DFT results

With r2SCAN+rVV10, we obtain for the reaction CoCp(CO)2 → C7H4CoO2* + H* (by C-H scission; CoCp(CO)2 = dicarbonyl(cyclopentadienyl)cobalt) at a full inhibitor layer of butanethiol (bound by BuSH → C4H9S* + ½ H2; 5.7 per nm²) on bare Ru(0001) (1.57 nm² cell) (remark: an unconfirmed saddle; the inhibitors move aside, over an unknown barrier) a Bader charge of the reacting Ru atom at the transition state of 0.11 e, a Bader charge of the reacting C atom at the transition state of -0.22 e and a Bader charge of the reacting H atom at the transition state of 0.01 e.